LDA run on Pd2Nb in Fmmm finished: computed band gap = 0.00 eV